DFT results

DFT (PBEsol) predicts that GeSn₂N₄ (#11) has a conduction-band effective mass of 0.13 m_0.
PBEsol+U predicts that HfSiO₄ (#65) has a conduction-band effective mass of 0.52 m_0.
DFT (LDA) predicts that ordered In₀.₆₂₅Sc₀.₃₇₅N (#111) has a conduction-band effective mass of 0.27 m_0.
DFT (PBEsol) gives Ga₃Sc₃YN₇ (#160) a conduction-band effective mass of 0.35 m_0.
revPBE gives CdLaYO4 (I4mm) a conduction-band effective mass of 0.70 m_0.
DFT (r2SCAN) gives Mg₂GeSiN₄ (#7) a conduction-band effective mass of 0.31 m_0.
rVV10 predicts that a sheet of GeSb2Se2Te2 (+1% uniaxial strain in its plane, at right angles to a shortest lattice vector) has a conduction-band effective mass of 0.10 m_0.
DFT (PBEsol) predicts that YInAlN3 (P21) has a conduction-band effective mass of 0.37 m_0.